Computed values

DFT (r2SCAN) run on Sr3Fe3N5 in P-1, triclinic finished: shear modulus = 46 GPa, Young's modulus = 119 GPa
DFT (r2SCAN) run on ScF3 in P6/mmm finished: shear modulus = 37 GPa, Young's modulus = 94 GPa
r²SCAN+U run on Cu2FeRh3O7 in R3m, rhombohedral finished: shear modulus = 52 GPa, Young's modulus = 143 GPa
DFT (r2SCAN) run on Co3Si5 in I4/m, tetragonal finished: shear modulus = 104 GPa, Young's modulus = 267 GPa
DFT (r2SCAN) run on SrMn2Co2Ga2Ge2 in P4mm, tetragonal finished: shear modulus = 51 GPa, Young's modulus = 124 GPa
DFT (r2SCAN) run on zinc-blende MnSe in F-43m finished: shear modulus = 15 GPa, Young's modulus = 41 GPa
DFT (r2SCAN) run on rutile manganese dioxide finished: shear modulus = 118 GPa, Young's modulus = 308 GPa
DFT (r2SCAN) run on wurtzite-derived Mg2PN3 finished: shear modulus = 94 GPa, Young's modulus = 237 GPa
r²SCAN+U run on NiMnO3 in Pnnm, orthorhombic finished: shear modulus = 80 GPa, Young's modulus = 205 GPa
DFT (r2SCAN) run on Mg6ZnFe17O31N in P1 finished: shear modulus = 75 GPa, Young's modulus = 197 GPa
r²SCAN+rVV10 run on In2GeTe in I-42d, tetragonal finished: shear modulus = 21 GPa, Young's modulus = 54 GPa
DFT (r2SCAN) run on NaTi(HF2)F4 in P-1, triclinic finished: shear modulus = 10 GPa, Young's modulus = 24 GPa
DFT (r2SCAN) run on Fe5GeSi4 in P-3m1 finished: shear modulus = 112 GPa, Young's modulus = 282 GPa
DFT (r2SCAN) run on manganese metagermanate in R3c, rhombohedral finished: shear modulus = 106 GPa, Young's modulus = 270 GPa
DFT (r2SCAN) run on ordered Ta0.5Nb0.5Ir4 in Amm2, orthorhombic finished: shear modulus = 214 GPa, Young's modulus = 532 GPa
DFT (r2SCAN) run on Li2MnScCrO5 in Cc, monoclinic finished: shear modulus = 63 GPa, Young's modulus = 162 GPa
DFT (r2SCAN) run on Ca2FeO4 in Cmce, orthorhombic finished: shear modulus = 71 GPa, Young's modulus = 181 GPa
DFT (r2SCAN) run on Fe2Pd3 in Cmcm, orthorhombic finished: shear modulus = 43 GPa, Young's modulus = 120 GPa
DFT (r2SCAN) run on Na5PI2 in R-3m, rhombohedral finished: shear modulus = 10 GPa, Young's modulus = 25 GPa
r²SCAN+rVV10 run on Al2Ge2TeSe in R3m finished: shear modulus = 22 GPa, Young's modulus = 54 GPa
r²SCAN+U+rVV10 run on (H3O)Fe2O(AsF6)4F in Pm finished: shear modulus = 12 GPa, Young's modulus = 31 GPa
DFT (r2SCAN) run on CoPdGa in Pnma, orthorhombic finished: shear modulus = 57 GPa, Young's modulus = 152 GPa
DFT (r2SCAN) run on Co8Ni3 in C2/m, monoclinic finished: shear modulus = 99 GPa, Young's modulus = 258 GPa
r²SCAN+U run on MnSi2B2O8 in Pnma, orthorhombic finished: shear modulus = 56 GPa, Young's modulus = 143 GPa